Simulation summary

According to r2SCAN+U, SrFe4V2O12 in R-3 has a formation enthalpy of -2.17 eV/atom.

According to r²SCAN, Ca5GeP2 in P63/mmc has a formation enthalpy of -0.88 eV/atom.

According to r2SCAN+U+rVV10, Ni3SnO5 in P-1 has a formation enthalpy of -1.45 eV/atom.

At the r2SCAN+rVV10 level, Tl(OH)3 in R-3 shows a formation enthalpy of -1.00 eV/atom. When Tl(OH)3 (phase not stated) is measured, the formation enthalpy is -122.6 kcal/mol, or -0.7595 eV/atom (298 K).

At the GGA-PBEsol level, YSc3O6 in R3 shows a formation enthalpy of -3.60 eV/atom.

According to r²SCAN, Ti2NbMo in F-43m has a formation enthalpy of -0.04 eV/atom.

At the r²SCAN level, Mg2Bi in P-3m1 shows a formation enthalpy of -0.16 eV/atom.

According to r2SCAN+rVV10, LaNbS4 in Pnna has a formation enthalpy of -1.64 eV/atom.

According to r²SCAN, Ni2Au in P-3 has a formation enthalpy of 0.03 eV/atom.

According to r²SCAN, YIn2N3 in P3m1 has a formation enthalpy of -0.69 eV/atom.

According to r²SCAN, Ir2Zn3Sn5 in P-3 has a formation enthalpy of -0.17 eV/atom.

At the r2SCAN+U level, Fe2MoO5 in P21/m shows a formation enthalpy of -1.71 eV/atom.